* Fe7Ir [#139], neutral Fe-site vacancy (V_Fe) (site 2 of 3), 32-site supercell: r2SCAN density of states within about 0.4 eV of the Fermi level 0.653 states/eV per atom, spin polarisation near the Fermi level -51.79 %, net spin moment of the cell 78.18 μB, largest spin moment on one atom 3.032 μB
* Sr2Rh2GeSi [#99], neutral Sr-site vacancy (V_Sr) (next to 4 Rh and 4 Si), 24-site supercell: r2SCAN+rVV10 density of states within about 0.4 eV of the Fermi level 0.508 states/eV per atom
* La2AgAu3Sn4 [#115], neutral Au-site vacancy (V_Au) (4-fold site), 30-site supercell: r2SCAN+SOC density of states within about 0.4 eV of the Fermi level 0.391 states/eV per atom
* Ca2Co3O8 [C2/m], Cl substituting for O (site 1 of 3), 1 in 16: HSE12s (remark: doubtful: the cells may be in different spin or electronic states, so their differences needn't come from the stated change) density of states within about 0.4 eV of the Fermi level 0.000 states/eV per atom, largest spin moment on one atom 1.181 μB
* YLuZr2Co2Ni2Al2 [#25]: r2SCAN density of states within about 0.4 eV of the Fermi level 0.858 states/eV per atom, energy of mixing from YZrCoNiAl and LuZrCoNiAl in the Pmm2 structure -0.778 meV/atom
* L12 Fe3Pt [#221], Sb incorporated on the Pt sublattice (Sb_Pt), site fraction 1/8: BEEF-vdW density of states within about 0.4 eV of the Fermi level 1.075 states/eV per atom, spin polarisation near the Fermi level -42.84 %, largest spin moment on one atom 2.602 μB
* α-WP2: HISS density of states within about 0.4 eV of the Fermi level 0.194 states/eV per atom
* Ni6CuIn5 [#187], Ga incorporated on the In sublattice (Ga_In) (site 2 of 4), site fraction 1/15: PBEsol density of states within about 0.4 eV of the Fermi level 0.562 states/eV per atom
* NbMo7 [#123], Ta incorporated on the Nb sublattice (Ta_Nb), site fraction 1/4: mTASK density of states within about 0.4 eV of the Fermi level 0.459 states/eV per atom
* Ru6NiAl7 [#148], Zn incorporated on the Al sublattice (Zn_Al) (next to 1 Ni and 7 Ru), site fraction 1/14: HSE06 density of states within about 0.4 eV of the Fermi level 0.388 states/eV per atom
* A15 Nb3Ge, Li incorporated on the Ge sublattice (Li_Ge), 25% Li doping: HISS (remark: doubtful: the average over energy may be far from the value at the Fermi level itself, and can even change the other way) density of states within about 0.4 eV of the Fermi level 0.840 states/eV per atom
* Sc4RhPd2In [R-3m], neutral Pd-on-In antisite, 32-atom cell: r2SCAN+rVV10 density of states within about 0.4 eV of the Fermi level 0.586 states/eV per atom
* Hf6TiN7 [R-3m]: SOGGA11 density of states within about 0.4 eV of the Fermi level 0.319 states/eV per atom
* AlB2-type ScB2 [P6/mmm], O substituting for B, 1 in 16: HSE12 density of states within about 0.4 eV of the Fermi level 0.186 states/eV per atom
* Y4Ni2SnGe4 [P-1], Ga substituting for Ge (8-fold site), 1 in 12: r2SCAN density of states within about 0.4 eV of the Fermi level 0.410 states/eV per atom
* LaY2Li2Ag [#107]: BEEF-vdW density of states within about 0.4 eV of the Fermi level 1.200 states/eV per atom, energy of mixing from LaY2Ag3 and LaY2Li3 in the P4/mmm structure -8.000 meV/atom
* FePt3 [#123], Hf incorporated on the Fe sublattice (Hf_Fe), site fraction 1/8: MVS density of states within about 0.4 eV of the Fermi level 0.649 states/eV per atom, spin polarisation near the Fermi level -10.40 %, net spin moment of the cell 9.04 μB, largest spin moment on one atom 3.603 μB
* In5Sn2 [C2/m], neutral H interstitial, 28-atom cell: MVS density of states within about 0.4 eV of the Fermi level 0.454 states/eV per atom
* Pd5Si [#63]: HSE06 density of states within about 0.4 eV of the Fermi level 0.450 states/eV per atom
* La4NiGa3 [Pmm2]: r2SCAN density of states within about 0.4 eV of the Fermi level 0.910 states/eV per atom
* V6Ge2P [#157]: r2SCAN density of states within about 0.4 eV of the Fermi level 0.843 states/eV per atom
* Ca2PtPd3Si4 [#21]: SOGGA density of states within about 0.4 eV of the Fermi level 0.444 states/eV per atom
* Zr4HfWPd2Si8 [#8]: PBEsol (remark: doubtful: the cells may differ in a second way, such as a distortion that only some of them made, so their differences needn't come from the stated change) density of states within about 0.4 eV of the Fermi level 0.463 states/eV per atom, energy of mixing from Zr2HfPdSi4 and Zr2WPdSi4 in the Pm structure 24.65 meV/atom
* Pd2In3 [P-3m1], Y substituting for Pd, 8.33% Y: r2SCAN density of states within about 0.4 eV of the Fermi level 0.312 states/eV per atom